DFT results

1. AgZnVO₄ (space group I4̄, no. 82), v_{Ag}, at the chemical potentials of the host's decomposition phases: r2SCAN with HSE06 band edges (remark: further charges may be stable) E_form (EF at midgap) 0.50 eV